Calculated properties

r2SCAN meta-GGA gives Ba2BiVO6 [#36] a magnetic moment of 0.00 μB per atom.